Simulation summary

Crystal; Space group; Case; Theory; Remark; Isotropic hyperfine parameter a(⁶⁹Ga) [MHz]; Axial hyperfine coupling constant b of ⁶⁹Ga (with A∥ = a + 2b) [MHz]
wurtzite GaN; P63mc; Ni on Ga's site, charge 0, spin 3/2, about C3v symmetry, nucleus: Ga with 4 N at 1.94 to 1.96 Å, 3.17 Å from the atom with the most spin, mean of 3 alike, the higher in isotropic coupling's size of 2 such; PBEsol on HSE06 geometries; the isotropic part lacks core polarization; -1.40; 1.35
β-Ga2O3; -; N incorporated on the O sublattice complexed with the Ga vacancy, charge +3, spin 1/2, on the Ga site with 4 O at a mean 1.84 Å and the O site with 3 Ga at a mean 1.91 Å, about Cs symmetry, nucleus: Ga with 5 O at 1.89 to 2.05 Å, 3.52 Å from the atom with the most spin, mean of 2 alike; r²SCAN on HSE06 geometries; "the isotropic part lacks core polarization; in a test radical the isotropic part was over 25% off the all-electron value"; 16.4; 1.58
InGaZnO4; P2/m, no. 10; gallium–oxygen divacancy, Ga and Zn ordered in rows, charge 0, spin 1/2, on the O site with 2 Ga and 2 Zn at a mean 1.99 Å, about C1 symmetry, nucleus: Ga with 5 O at 1.87 to 2.17 Å, 1.88 Å from the atom with the most spin; HSE06; the isotropic part lacks core polarization; -96.0; -0.80